Formula	Space group	Case	Functional	Result
Sc10As3Se3	P31m, No. 157	neutral vacancy on the Sc sublattice (15-fold site), 48-atom simulation cell	GGA-PBEsol	DOS within ~0.4 eV of E_F 0.738 states/eV per atom
Sc3SnO	C2/m	Mn substituting for Sn, 1 in 6	WC	DOS within ~0.4 eV of E_F 0.752 states/eV per atom; spin polarisation near the Fermi level -6.40 %; total magnetization of the cell 0.544 μB; highest spin magnetic moment among all atomic sites 2.560 μB